Crystal, Symmetry, System, Theory, Remark, (+1/-1) transition level above the bulk valence band maximum for the defect at the dislocation core [eV]
InP, "F4̄3m, #216", "P-core undissociated 60° dislocation with Be on the In site,, Burgers vector 1/2⟨110⟩, line along ⟨110⟩, glide plane (111), core structure: glide set, with a 5/7 ring and a single period, one defect per 16.7 Å of line", r²SCAN, "not checked against measurements; includes the potential of a charged line, which depends on the cell", 0.78